Simulation summary

According to r2SCAN meta-GGA, B interstitial at the (0001) I2 stacking fault in Hf (P6_3/mmc, #194) has a nearest-neighbor distance of B at the most stable fault site of 2.335 Å, a B nearest-neighbour distance far from the fault plane of 2.3 Å and a V_rel (far from the fault) of 10.5 Å3.